DFT results

thermal atomic layer deposition of rhodium on Rh(111) from RhCp(cod) followed by CH$_{3}$CH$_{2}$I and then H$_{2}$, doses: 10 Pa for 2 s then 100 Pa for 10 s then 100 Pa for 10 s, with 5 s purges, cod: 1,5-cyclooctadiene by a mean-field microkinetic model on optB88-vdW//rev-vdW-DF2 (worse than guessing on published processes) (remark: this model missed its lab check; the model has no sink for the precursor's carbon, so any that stays limits growth; no growth of Rh, with solid C favoured; that may be false, as this functional puts deposition too far uphill) → net number of Rh atoms deposited per unit area per cycle at 200 °C 0.13 atoms/nm²